Simulation summary

compound  system  functional  remark  Bader charge of the reacting Cu atom at the transition state [e]  Bader charge of the reacting O atom at the transition state [e]  Bader charge of the reacting Hf atom at the transition state [e]  Bader charge of the reacting N atom at the transition state [e]
bare copper(111)  reaction [C3H7O]* + HfCp(NMe2)3 → NMe2* + [C3H7O]Hf(C5H5)(NMe2)2 (HfCp(NMe2)3 = (cyclopentadienyl)tris(dimethylamido)hafnium) at a full inhibitor layer of isopropanol (bound by iPrOH → C3H7O* + ½ H2; 3.4 per nm²), supercell area of 1.48 nm²  r2SCAN+rVV10  an unconfirmed saddle  0.13  -1.24  2.46  -1.14